DFT results

crystal & space group & case & lab value & functional & remark & formation energy [eV/atom] \\
\hline
TiTaNbN$_{3}$ & Imm2 & - & - & PET-OMat-S (machine-learned potential) & - & -1.24 \\
LiMg$_{2}$Pt & Fm$\bar{3}$m & - & - & PET-OMAD-S (machine-learned potential) & - & -0.60 \\
NiCoN$_{2}$Cl$_{2}$ & Amm2 & - & - & rev-vdW-DF2 & not the ground state & 0.22 \\
BaCdW$_{2}$O$_{8}$ & I$\bar{4}$ & - & - & LDA & - & -2.57 \\
TaMoS2Te2 & P3m1 & - & - & MACE-MPA-0 (machine-learned potential) & doubtful: it includes the strain energy of another functional's geometry & -0.57 \\
CaPbSn$_{2}$O$_{6}$ & Amm2 & - & - & PBEsol & - & -1.93 \\
InScO$_{3}$ & C2/m & - & - & MACE-MPA-0 (machine-learned potential) & - & -2.65 \\
InGa$_{3}$P$_{3}$As & P3m1 & - & - & PET-OMAD-S (machine-learned potential) & - & -0.30 \\
B1 HgTe & - & - & HgTe (F-43m): formation enthalpy -7.6 kcal/mol (298 K) & PET-MAD-S 1.6 (machine-learned potential) & - & -0.06 \\
GaS & R$\bar{3}$m & - & GaS (P63/mmc): formation enthalpy -209.2 kJ/mol (298.15 K) & vdW-DF-cx & - & -0.72 \\
InSbSTe$_{2}$ & - & free-standing 2D crystal & - & PBE & doubtful: it includes the strain energy of another functional's geometry & -0.16 \\
WTaS$_{3}$Se & - & free-standing 2D crystal & - & PET-OMat-S (machine-learned potential) & - & -0.89 \\